Simulation summary

At the r2SCAN+rVV10 level, Rh_6/β-Si₃N₄(101̄0) with surface NH₂ and NH densities of 4.5 and 4.5 nm⁻², respectively (lowest-energy 3D or upright configuration) (remark: an atom lies within the surface) shows a shortest intracluster Rh–Rh distance of 2.38 Å, a closest contact with a surface N atom of 2.11 Å, a cluster charge by Bader (QTAIM) partitioning of -0.34 e, a sum of the Hirshfeld spin moments of the cluster atoms of 0.0 Bohr magnetons and an adhesion energy relative to the free cluster frozen in its supported geometry (positive = bound) of 5.30 eV.

According to transition-state theory on optB88-vdW//r2SCAN+rVV10, the reaction RuO4 → RuO3* + O* at a full inhibitor layer of 2,2,6,6-tetramethyl-3,5-heptanedione (enol) (bound by Hthd → C11H19O2* + ½ H2; 1.3 per nm²) on bare Cu(111) slab (in-plane cell area 1.48 nm², pressure of the gas 10 Pa) (remark: not checked against measurements; from a constrained structure, not a true saddle; the inhibitors move aside, over an unknown barrier; with estimated vibrations) has an activation energy for reaction out of the adsorbed state from the Arrhenius equation at 250 °C of 0.60 eV, a common logarithm of the forward reaction rate coefficient (per second, from the adsorbed state) at 250 °C of 7.4, a log10 of the backward rate constant (s⁻¹) at 250 °C of 12.9 and a lg(rf / s⁻¹) per site, reverse reaction excluded, T = 250 °C of 4.3.

According to LC-ωPBE-D3(BJ)/SMD//B3LYP-D4, the aqueous cleavage of the Si-Ge bond of SiH(GeH3)(SiH3)-GeH3 (a cluster model of SiGe) by HF2⁻ (3 further explicit waters, etchant at 1 mol/L, an alternative to the lowest path found, associative path) (remark: this method missed its lab check; ωB97M-V's barriers for Ge and SiGe are far above those from measured etch rates) has a free energy of activation ΔG_act (25 °C, max. rise from reactants or any prior minimum) of 129.2 kJ/mol.

According to DLPNO-CCSD(T)/CBS//B3LYP-D4 plus ωB97M-V/SMD solvation with no outer waters, the exchange equilibrium [TiOF₂(OH)₂]^2- + HF <=> [TiOF₃(OH)]^2- + H₂O in aqueous medium (remark: not checked against measurements, and ωB97M-V/SMD's mean absolute error on binding constants is 8.1 log units) has a log Keq at 25 °C of 11.6.